When ZnTiO3 in Pnma is calculated with MACE-MPA-0+D3(BJ) (machine-learned potential), the volume per atom is 10 Å³/atom.

When TaCo5 in C2/m is calculated with SOGGA, the volume per atom is 11 Å³/atom.